Computed values

compound, case, functional, remark, minimum adsorbate–surface Al–Ti distance [Å], minimum adsorbate–surface C–Ti distance [Å], minimum adsorbate–surface Cl–Ti distance [Å], max. Al-C bond length (adsorbate) [Å], r(Al–Cl) within the adsorbate [Å]
Al(CH3)2Cl adsorbed on Al-terminated γ-TiAl(110) precovered with 19.0 Ti per nm², 1.37 nm² cell, rev-vdW-DF2, the surface itself rearranges; the layer rearranges into a lower form than its reference; an adsorbed state may be short-lived; it may split as it lands, 2.71, 2.25, 2.37, 2.12, 2.56